DFT results

At the r2SCAN ΔSCF level, B on C's site next to interstitial O in 4H-SiC (space group P63mc) (4H polytype, charge +1, on the C site with 4 Si at 1.89 Å, atom: B with 1 O at 1.38 Å and 2 Si at 1.89 Å, part of the defect) (remark: such values missed their lab check, which had only other elements) shows a B 1s initial-state CLS vs. B_Si (q = -1) of 0.52 eV.